Computed values

- CCHCHO* + O* → CCHCO* + OH* on Ru(0001): harmonic transition-state theory on rev-vdW-DF2 (remark: this method missed its lab check on barriers) log10 of the forward rate coefficient in s⁻¹ per surface site at 200 °C, for unit coverages of the reactants -3.1, log10 of the forward rate coefficient in s⁻¹ per surface site at 300 °C, for unit coverages of the reactants -0.3, log10 of the forward rate coefficient in s⁻¹ per surface site at 400 °C, for unit coverages of the reactants 1.6, log₁₀(k_−1/s⁻¹), reverse step, per site with θ = 1 for each reacting adsorbate, T = 300 °C 3.8
- the reaction H2* → 2 H* on Ir(111) precovered with 3.1 acac per nm², 1.61 nm² cell, acac: acetylacetonate: harmonic transition-state theory on RPBE//rev-vdW-DF2 (remark: an adsorbed state may be short-lived; only a state on top of the layer, and a chemisorbed one may have been missed; it may split as it lands; the layer has a lower arrangement that the search missed; the search may have missed a lower arrangement of the layer; no saddle, as the path falls straight to the products) log10 of the rate constant of the forward reaction in s⁻¹ at 200 °C 8.5, log10 of the rate constant of the forward reaction in s⁻¹ at 300 °C 8.8, log10 of the rate constant of the forward reaction in s⁻¹ at 400 °C 9.0
- CCCCC* → CCCC* + C* on Mo(110): harmonic transition-state theory on RPBE//rev-vdW-DF2 log10 of the rate constant of the forward reaction in s⁻¹ at 200 °C 4.6, log10 of the rate constant of the forward reaction in s⁻¹ at 300 °C 6.1, log10 of the rate constant of the forward reaction in s⁻¹ at 400 °C 7.2, log₁₀(k_−1/s⁻¹), reverse step, per site with θ = 1 for each reacting adsorbate, T = 300 °C 0.5
- reaction Sc(cyclo[C(CH2)CHCHCHCH])(MeCp)* → Sc(MeCp)* + cyclo[C(CH2)CHCHCHCH]* on Al/Sc-terminated Al3Sc(111): harmonic transition-state theory on r2SCAN+rVV10//rev-vdW-DF2 (remark: the same calculation in rev-vdW-DF2 missed its lab check on barriers; DFT didn't follow the whole path) log10 of the rate constant of the forward reaction in s⁻¹ at 200 °C 5.0, log10 of the rate constant of the forward reaction in s⁻¹ at 300 °C 6.4, log10 of the rate constant of the forward reaction in s⁻¹ at 400 °C 7.3, log₁₀(k_−1/s⁻¹), reverse step, per site with θ = 1 for each reacting adsorbate, T = 300 °C 5.1
- dissociation of adsorbed CH2NH2 into adsorbed CH2NH and H on the Co/Si-terminated CoSi(100) surface: harmonic transition-state theory on optB88-vdW//rev-vdW-DF2 (remark: the same calculation in rev-vdW-DF2 missed its lab check on barriers) log10 of the rate constant of the forward reaction in s⁻¹ at 200 °C 0.6, log10 of the rate constant of the forward reaction in s⁻¹ at 300 °C 2.8, log10 of the rate constant of the forward reaction in s⁻¹ at 400 °C 4.4, log₁₀(k_−1/s⁻¹), reverse step, per site with θ = 1 for each reacting adsorbate, T = 300 °C 1.9
- elementary step Al(iPr-MeAMD)(CH3)* → Al(CH3)* + iPr-MeAMD* over NiAl(110) with mixed Al/Ni termination, iPr-amd: N,N'-diisopropylacetamidinate: harmonic transition-state theory on rev-vdW-DF2 (remark: this method missed its lab check on barriers; DFT didn't follow the whole path) log10 of the rate constant of the forward reaction in s⁻¹ at 200 °C 4.5, log10 of the rate constant of the forward reaction in s⁻¹ at 300 °C 6.0, log10 of the rate constant of the forward reaction in s⁻¹ at 400 °C 7.0, log₁₀(k_−1/s⁻¹), reverse step, per site with θ = 1 for each reacting adsorbate, T = 300 °C 8.5
- elementary step *Hf(NH3)Cl4 → *Hf(HCl)(NH2)Cl3 on the Hf/N-terminated (100) surface of HfN: harmonic transition-state theory on rev-vdW-DF2 (remark: this method missed its lab check on barriers; the program warned about an electronic state) log10 of the rate constant of the forward reaction in s⁻¹ at 200 °C -3.4, log10 of the rate constant of the forward reaction in s⁻¹ at 300 °C -0.6, log10 of the rate constant of the forward reaction in s⁻¹ at 400 °C 1.3, log10 kr (s⁻¹) for the reverse reaction at 300 °C 11.5
- the reaction CH3NH* → CH3N* + H* on Si/Ti-terminated C54-TiSi2(131) (axes a < b < c): harmonic transition-state theory on r2SCAN+rVV10//rev-vdW-DF2 (remark: the same calculation in rev-vdW-DF2 missed its lab check on barriers) log10 of the rate constant of the forward reaction in s⁻¹ at 200 °C 3.5, log10 of the rate constant of the forward reaction in s⁻¹ at 300 °C 5.2, log10 of the rate constant of the forward reaction in s⁻¹ at 400 °C 6.4, log₁₀(k_−1/s⁻¹), reverse step, per site with θ = 1 for each reacting adsorbate, T = 300 °C 0.1
- the reaction Al(N(CH3)2)I* → Al(N(CH3)2)* + I* on Al-terminated θ-CuAl2(001): harmonic transition-state theory on RPBE//rev-vdW-DF2 (remark: the surface itself rearranges) log10 of the rate constant of the forward reaction in s⁻¹ at 200 °C 4.4, log10 of the rate constant of the forward reaction in s⁻¹ at 300 °C 5.8, log10 of the rate constant of the forward reaction in s⁻¹ at 400 °C 6.8, log₁₀(k_−1/s⁻¹), reverse step, per site with θ = 1 for each reacting adsorbate, T = 300 °C 9.6
- reaction Mo((CH3)3CN)2(N(CH3)2)(NH3)* → Mo((CH3)3CN)2(NH3)* + N(CH3)2* on Mo/N-terminated β-Mo2N(001): harmonic transition-state theory on optB88-vdW//rev-vdW-DF2 (remark: the same calculation in rev-vdW-DF2 missed its lab check on barriers; the program warned about an electronic state; the barrier may be too low, as DFT didn't follow the whole path) log10 of the rate constant of the forward reaction in s⁻¹ at 200 °C 4.3, log10 of the rate constant of the forward reaction in s⁻¹ at 300 °C 5.9, log10 of the rate constant of the forward reaction in s⁻¹ at 400 °C 7.1, log₁₀(k_−1/s⁻¹), reverse step, per site with θ = 1 for each reacting adsorbate, T = 300 °C 4.3
- the reaction SiHCl* → SiCl* + H* on W(110): harmonic transition-state theory on rev-vdW-DF2 (remark: this method missed its lab check on barriers) log10 of the rate constant of the forward reaction in s⁻¹ at 200 °C 13.0, log10 of the rate constant of the forward reaction in s⁻¹ at 300 °C 13.0, log10 of the rate constant of the forward reaction in s⁻¹ at 400 °C 13.1, log₁₀(k_−1/s⁻¹), reverse step, per site with θ = 1 for each reacting adsorbate, T = 300 °C 9.0
- MeC(NMe)2* + H2O* → MeC(NMe)(NHMe)* + OH* on Cu(111), HMe-amd: N,N'-dimethylacetamidine, Me-amd: N,N'-dimethylacetamidinate: harmonic transition-state theory on optB88-vdW//rev-vdW-DF2 (remark: the same calculation in rev-vdW-DF2 missed its lab check on barriers) log10 of the forward rate coefficient in s⁻¹ per surface site at 200 °C, for unit coverages of the reactants 10.2, log10 of the forward rate coefficient in s⁻¹ per surface site at 300 °C, for unit coverages of the reactants 10.2, log10 of the forward rate coefficient in s⁻¹ per surface site at 400 °C, for unit coverages of the reactants 10.2, log₁₀(k_−1/s⁻¹), reverse step, per site with θ = 1 for each reacting adsorbate, T = 300 °C 11.5
- surface reaction SiClF2* → SiClF* + F* on the Ni-terminated δ-Ni2Si(100) surface (axes b < a < c): harmonic transition-state theory on r2SCAN+rVV10//rev-vdW-DF2 (remark: the same calculation in rev-vdW-DF2 missed its lab check on barriers) log10 of the rate constant of the forward reaction in s⁻¹ at 200 °C 0.9, log10 of the rate constant of the forward reaction in s⁻¹ at 300 °C 3.0, log10 of the rate constant of the forward reaction in s⁻¹ at 400 °C 4.4, log₁₀(k_−1/s⁻¹), reverse step, per site with θ = 1 for each reacting adsorbate, T = 300 °C 8.5
- Al(C2H5)F* dissociation into AlF* and C2H5* on the Al/Co-terminated CoAl(110) surface: harmonic transition-state theory on RPBE//rev-vdW-DF2 log10 of the rate constant of the forward reaction in s⁻¹ at 200 °C 7.6, log10 of the rate constant of the forward reaction in s⁻¹ at 300 °C 8.4, log10 of the rate constant of the forward reaction in s⁻¹ at 400 °C 8.9, log₁₀(k_−1/s⁻¹), reverse step, per site with θ = 1 for each reacting adsorbate, T = 300 °C 8.4
- elementary step MoO(OH)* → MoO2* + H* on Si-terminated MoSi2(10-11) (hexagonal phase): harmonic transition-state theory on optB88-vdW//rev-vdW-DF2 (remark: the same calculation in rev-vdW-DF2 missed its lab check on barriers) log10 of the rate constant of the forward reaction in s⁻¹ at 200 °C 7.7, log10 of the rate constant of the forward reaction in s⁻¹ at 300 °C 8.6, log10 of the rate constant of the forward reaction in s⁻¹ at 400 °C 9.3, log₁₀(k_−1/s⁻¹), reverse step, per site with θ = 1 for each reacting adsorbate, T = 300 °C 4.0
- reaction TiCpCl2* → TiCpCl* + Cl* on N/Ti-terminated TiN(100): harmonic transition-state theory on rev-vdW-DF2 (remark: this method missed its lab check on barriers) log10 of the rate constant of the forward reaction in s⁻¹ at 200 °C 4.1, log10 of the rate constant of the forward reaction in s⁻¹ at 300 °C 5.7, log10 of the rate constant of the forward reaction in s⁻¹ at 400 °C 6.7, log₁₀(k_−1/s⁻¹), reverse step, per site with θ = 1 for each reacting adsorbate, T = 300 °C 10.3
- reaction cod* → cyclo[CCH2CH2CHCHCH2CH2CH]* + H* on Si-terminated IrSi(011) (axes b < a < c), cod: 1,5-cyclooctadiene: harmonic transition-state theory on optB88-vdW//rev-vdW-DF2 (remark: the same calculation in rev-vdW-DF2 missed its lab check on barriers) log10 of the rate constant of the forward reaction in s⁻¹ at 200 °C 3.5, log10 of the rate constant of the forward reaction in s⁻¹ at 300 °C 5.3, log10 of the rate constant of the forward reaction in s⁻¹ at 400 °C 6.5, log₁₀(k_−1/s⁻¹), reverse step, per site with θ = 1 for each reacting adsorbate, T = 300 °C 8.7, log10 of the reaction probability per incident gas molecule at 300 °C -0.4
- elementary step CCHCHCHC* → CHCHCHC* + C* on the Ru/Si-terminated (110) surface of RuSi in the CsCl structure: harmonic transition-state theory on RPBE//rev-vdW-DF2 log10 of the rate constant of the forward reaction in s⁻¹ at 200 °C -5.2, log10 of the rate constant of the forward reaction in s⁻¹ at 300 °C -2.0, log10 of the rate constant of the forward reaction in s⁻¹ at 400 °C 0.2, log₁₀(k_−1/s⁻¹), reverse step, per site with θ = 1 for each reacting adsorbate, T = 300 °C 7.5
- reaction Al(CH3CH(CH2)CH3)* + H* → Al* + CH3CH(CH3)CH3* on Al-terminated Al3Ta(110): harmonic transition-state theory on rev-vdW-DF2 (remark: this method missed its lab check on barriers; a lower minimum lies just before the saddle) log10 of the forward rate coefficient in s⁻¹ per surface site at 200 °C, for unit coverages of the reactants -0.9, log10 of the forward rate coefficient in s⁻¹ per surface site at 300 °C, for unit coverages of the reactants 1.5, log10 of the forward rate coefficient in s⁻¹ per surface site at 400 °C, for unit coverages of the reactants 3.2
- reaction O2* → 2 O* on Si-terminated NbSi2(10-12): harmonic transition-state theory on r2SCAN+rVV10//rev-vdW-DF2 (remark: the same calculation in rev-vdW-DF2 missed its lab check on barriers; it probably has a faster way to split; no saddle, as the path falls straight to the products) log10 of the rate constant of the forward reaction in s⁻¹ at 200 °C 12.0, log10 of the rate constant of the forward reaction in s⁻¹ at 300 °C 12.1, log10 of the rate constant of the forward reaction in s⁻¹ at 400 °C 12.2, log10 of the reaction probability per incident gas molecule at 300 °C 0.0
- the reaction SiHOC(CH3)(CHC(CH3)(O))* → acac* + SiH* on Si-terminated NiSi2(111), acac: acetylacetonate: harmonic transition-state theory on optB88-vdW//rev-vdW-DF2 (remark: the same calculation in rev-vdW-DF2 missed its lab check on barriers) log10 of the rate constant of the forward reaction in s⁻¹ at 200 °C 0.2, log10 of the rate constant of the forward reaction in s⁻¹ at 300 °C 2.6, log10 of the rate constant of the forward reaction in s⁻¹ at 400 °C 4.3, log₁₀(k_−1/s⁻¹), reverse step, per site with θ = 1 for each reacting adsorbate, T = 300 °C 6.4
- cyclo[CH(SiH2)CHCHCHCH](ads) → C5H5(ads) + SiH2(ads) over Si-terminated TaSi2 (10-12): harmonic transition-state theory on optB88-vdW//rev-vdW-DF2 (remark: the same calculation in rev-vdW-DF2 missed its lab check on barriers) log10 of the rate constant of the forward reaction in s⁻¹ at 200 °C 3.7, log10 of the rate constant of the forward reaction in s⁻¹ at 300 °C 5.5, log10 of the rate constant of the forward reaction in s⁻¹ at 400 °C 6.8, log₁₀(k_−1/s⁻¹), reverse step, per site with θ = 1 for each reacting adsorbate, T = 300 °C 7.5
- SiCl2F2* → SiClF2* + Cl* on the Si-terminated CoSi2(111) surface: harmonic transition-state theory on RPBE//rev-vdW-DF2 (remark: the reactant is unbound in this method, so this means little) log10 of the rate constant of the forward reaction in s⁻¹ at 200 °C -1.6, log10 of the rate constant of the forward reaction in s⁻¹ at 300 °C 0.8, log10 of the rate constant of the forward reaction in s⁻¹ at 400 °C 2.5
- reaction Rh(acac)(cod)* → Rh(CH3C(O)CHC(CH2)O)(cod)* + H* on Rh(111) precovered with 10.2 Si per nm², 1.57 nm² cell, acac: acetylacetonate, cod: 1,5-cyclooctadiene: harmonic transition-state theory on optB88-vdW//rev-vdW-DF2 (remark: the same calculation in rev-vdW-DF2 missed its lab check on clean surfaces' barriers; a bond is so stretched that an adsorbate may be little more than its pieces; an adsorbed state may be short-lived; the barrier may be far too high, as the path may not begin at the reactant's lowest pose; only an estimate, as no saddle converged; may be too fast, as any rise to the separated fragments isn't counted) log10 of the rate constant of the forward reaction in s⁻¹ at 200 °C -1.9, log10 of the rate constant of the forward reaction in s⁻¹ at 300 °C 0.6, log10 of the rate constant of the forward reaction in s⁻¹ at 400 °C 2.3
- CH3C(CH2)OH* → CH3C(CH)OH* + H* on the Al-terminated RuAl(100) surface: harmonic transition-state theory on optB88-vdW//rev-vdW-DF2 (remark: the same calculation in rev-vdW-DF2 missed its lab check on barriers) log10 of the rate constant of the forward reaction in s⁻¹ at 200 °C -1.8, log10 of the rate constant of the forward reaction in s⁻¹ at 300 °C 1.0, log10 of the rate constant of the forward reaction in s⁻¹ at 400 °C 3.0, log₁₀(k_−1/s⁻¹), reverse step, per site with θ = 1 for each reacting adsorbate, T = 300 °C 2.2, log10 of the reaction probability per incident gas molecule at 300 °C -4.2
- reaction TiCpCl* → TiCl* + (Cp)* on Al-terminated Al3Ti(110): harmonic transition-state theory on r2SCAN+rVV10//rev-vdW-DF2 (remark: the same calculation in rev-vdW-DF2 missed its lab check on barriers; only an estimate, as no saddle converged) log10 of the rate constant of the forward reaction in s⁻¹ at 200 °C -3.0, log10 of the rate constant of the forward reaction in s⁻¹ at 300 °C -0.2, log10 of the rate constant of the forward reaction in s⁻¹ at 400 °C 1.8, log₁₀(k_−1/s⁻¹), reverse step, per site with θ = 1 for each reacting adsorbate, T = 300 °C 8.3